orthorhombic LiSiON (Pmn21, #31); r2SCAN; density: 2.79 g/cm³; energy above competing phases: 39 meV/atom; cohesive energy: 5.47 eV/atom
rhombohedral KInS2 (R-3m, #166); r2SCAN; energy of formation: -1.1 eV/atom
triclinic MnSbO4 (P-1, #2); r²SCAN+rVV10; density: 6.14 g/cm³; energy above competing phases: 19 meV/atom; cohesive energy: 4.77 eV/atom
cubic Sc3Ni9In4 (Pm-3m, #221); r2SCAN; energy of formation: -0.3 eV/atom
Fe3NiB2 (Fmm2); r2SCAN; net moment: 1.2 μB/atom
LaLuMgHfO6 (P21); r2SCAN; net moment: 0.0 μB/atom
orthorhombic CoCuAl6 (Pmc21, #26); r2SCAN; theoretical band gap: 0.0 eV
monoclinic YCuS2 (P21/c, #14); PBE; density: 4.80 g/cm³; energy above competing phases: -3 meV/atom; cohesive energy: 4.85 eV/atom